titanium diffusion along the CSL heterointerface of Mo(110) and β-phase Si3N4(0001), matched at 15:2 surface cells, rotated by 19.5°, Si3N4 strained by 3.6% and 1.5% by RPBE (remark: the same calculation in r2SCAN missed its lab check; an idealized interface) => ΔE_sub of Ti relative to the most stable Ti state there 0.00 eV, E(Ti_Mo + V_Mo pair) − E(most stable Ti state there) 0.64 eV, relative energy of the Ti interstitial or interstitialcy, referenced to the most stable Ti state there 0.61 eV